First-principles data

[PBEsol+DMFT] ordered FeS0.5Te0.25Se0.25 [P4mm]: calculated band gap E_g = 0.00 eV